First-principles data

Formula; Case; Theory; Remark; Result
cyclo[CH(SiCl2)CHCHCHCH] adsorbed on Si-terminated HfSi(210) (axes b < c < a); -; rev-vdW-DF2; -; "nearest surface Hf distance from adsorbate Cl 2.69 Å; nearest surface Hf distance from adsorbate Si 2.57 Å; nearest surface Hf distance from adsorbate C 2.72 Å; r(Cl–Si) within the adsorbate 2.31 Å; r(Si–C) within the adsorbate 1.98 Å; largest C-C bond length inside the adsorbate 1.48 Å"
bare copper(111) versus amorphous SiO2, OH coverage 4.1 nm⁻²; "initial uptake of (cyclopentadienyl)tris(dimethylamido)hafnium after the inhibitor benzenethiol (100 Pa; a layer with a one-molecule gap in each cell wherever it stays), precursor at 10 Pa"; transition-state theory on rev-vdW-DF2//r2SCAN+rVV10 (no better than guessing on published processes); "this method missed its lab check on sticking probabilities; first steps on ideal surfaces, not a film's selectivity; one patch of a glass that a learned potential made; the limits are for a further step that takes 1 s or no time; the slab has a lower form; this approach missed its lab check on selectivity; uptake on Cu(111) is rough"; "lower bound on log10(r_uptake on Cu(111) / r_uptake on SiO2) at 150 °C -34.0; lower bound on log10(r_uptake on Cu(111) / r_uptake on SiO2) at 250 °C -28.8; maximum log10 ratio of uptake rates, Cu(111) over SiO2, at 150 °C (upper bound) -23.3; maximum log10 ratio of uptake rates, Cu(111) over SiO2, at 250 °C (upper bound) -20.1"